Ti₃MnC₂As₂ (#156) was studied in DFT (r2SCAN), where its density of states within about 0.4 eV of the Fermi level equals 0.423 states/eV per atom, its spin polarisation near the Fermi level equals -11.66 % and its largest spin moment on one atom equals 2.435 μB.

Within BEEF-vdW, a copper-on-cobalt substitution in Al₂CoLaMg (#123) (1/8 substitution) is found to have a density of states within about 0.4 eV of the Fermi level of 0.470 states/eV per atom.